First-principles data

formula & case & method & remark & relative energy with respect to AbC AbC stacking [meV per unit cell] & interlayer distance between facing atomic planes [Å] & ΔV (top vacuum − bottom vacuum) [mV] \\
\hline
parallel bilayer of HfSe2 on ZrSe2 with its upper layer shifted 7/12 of the cell's long diagonal from AbC CaB stacking & sites lettered from the bottom, anions in capitals, strained to a common lattice, AbC AbC is at 1/3 & r²SCAN+rVV10 & not checked against measurements & 29.42 & 3.280 & 22.1 \\